First-principles data

YCu6O8 (Fm-3m) by r2SCAN => near-Fermi-level density of states (DOS, window half-width ≈ 0.4 eV) 0.432 states/eV per atom
Zr₄Hf₂Sc(101̄1) surface (R3̄m, rhombohedral), d_slab = 8.2 Å by r2SCAN => near-Fermi-level density of states (DOS, window half-width ≈ 0.2 eV) 1.433 states/eV per atom
CoRh₅La₈ (I4̄, tetragonal) by LDA => near-Fermi-level density of states (DOS, window half-width ≈ 0.4 eV) 0.607 states/eV per atom
Hf6CuGa2 (P-62m) by MS1 => near-Fermi-level density of states (DOS, window half-width ≈ 0.4 eV) 0.931 states/eV per atom
NbTaAsP (Pc, monoclinic), vanadium replacing Ta (site 1 of 2), 1 in every 8 substituted by r2SCAN => ΔE_sub 0.48 eV
Ru₂LaP₂(101) surface (I4/mmm, tetragonal), d_slab = 3.8 Å by PET-OMat-S (machine-learned potential) => γ_surf 1.49 J/m2
SnInRh₂, (100)-oriented slab, roughly 9 Å in thickness, a {110} face of the cubic parent, outermost indium substituted with iron by r2SCAN => WF 4.60 eV
ZnAlPS (R3m), B substituting for Zn, 1 in 16 by rev-vdW-DF2 (remark: doubtful: it includes the strain energy of another functional's geometry) => ΔE_sub 3.27 eV